Calculated properties

With HSE06, we obtain for Zn substituting for W in free-standing monolayer 2H-WSe<sub>2</sub> (remark: such sites, shapes and spins missed their lab check) a nearest-neighbour Zn–Se distance in charge state -1 of 2.60 Å, a Q<sub>B</sub>(Zn) at q = -1 of 0.89 e, a nearest-neighbour Zn–Se distance in charge state -2 of 2.58 Å and a Q<sub>B</sub>(Zn) at q = -2 of 0.91 e.